Formula	Symmetry	Case	Method	Remark	Surface energy σ [J m⁻²]
TiTe₅(021) surface	Cmcm	-	DFT-LDA	-	0.24
Al₄SnBi₂Te(110) surface	I-42m	-	r2SCAN+rVV10	-	0.63
Sc3AgGa2	P-3m1	(11-20) surface	r2SCAN meta-GGA	-	1.28
Rb₂Ba₆Sb₅HO(103) surface	I4/mcm	-	r2SCAN meta-GGA	-	0.51
HoGa₃(10-10) surface	P6₃/mmc	-	r2SCAN meta-GGA	-	1.12
MoSi2-type Ti₂Pd(001) surface	-	-	r2SCAN meta-GGA	-	1.96
Ag3AsSe3	R3c	(0001) surface	r2SCAN meta-GGA	-	0.25
Mo₃Si₄(110) surface	I4/mmm	-	r2SCAN meta-GGA	-	2.18
AlTaO4	Cmmm	(010) surface	r2SCAN meta-GGA	-	0.60
CaTi₂Ir₂(103) surface	I4/mmm	-	r2SCAN+rVV10	-	1.84
Sr₁₆LuRh₇Ta₈O₄₈(110) surface	I4/m	-	r2SCAN meta-GGA	-	1.34
Cu3Au-type Mn₃Sb(221) surface	-	-	r2SCAN meta-GGA	-	1.05
spinel CdIn₂O₄(311) surface	Fd-3m	-	r2SCAN meta-GGA	may be polar	1.35
Sr2La8TiSi5O26	P1	(100) surface	r2SCAN meta-GGA	may be polar	1.70
Ag₂SnTe₂S(010) surface	Cc	-	r2SCAN meta-GGA	-	0.27
HfTaAlC(0001) surface	P-6m2	-	r2SCAN meta-GGA	-	2.10